Q: What does r2SCAN+rVV10 give for ZnB₂Se₄ in I-42m?
A: The magnetic moment per atom is 0.00 μB per atom.